Calculated properties

GFN1-xTB (tight binding) run on 8H-SiC in P63mc finished: electron effective mass = 0.54 m_e [observed: SiC (phase not stated): electron mass = 0.6 m_e (mean value)]
DFT (r2SCAN) run on monoclinic InGaAl2O6 in Cm finished: electron effective mass = 0.32 m_e
DFT (PBEsol) run on orthorhombic ordered Hf0.75Zr0.25S2 in Pmm2 finished: electron effective mass = 0.46 m_e
mBJ run on monoclinic YGaO3 in C2/m finished: electron effective mass = 0.51 m_e
DFT (PBE) run on SnGe5N8 in R-3m, +2% uniaxial strain along [1-100], other dimensions held finished: electron effective mass = 0.13 m_e
AM05 run on cubic LiPb2O6I in Fm-3m, biaxially strained by +3% in the (111) plane, cell otherwise fixed finished: electron effective mass = 0.89 m_e
DFT (PBEsol) run on GaAl2N3 in P3m1, +2% uniaxial strain along [0001] finished: electron effective mass = 0.24 m_e
DFT (PBEsol) run on Li2CaMgAsPO8 in P3 finished: electron effective mass = 0.58 m_e